Calculated properties

periodic (110) heterostructure of alternating SrTiO₃ and CaTiO₃ perovskite layers, 2/2 cation-layer stacking, stress-free by r2SCAN+rVV10 (remark: not checked against measurements) -> E − 0.5 E(perovskite SrTiO₃) − 0.5 E(perovskite CaTiO₃) 64.0 meV per formula unit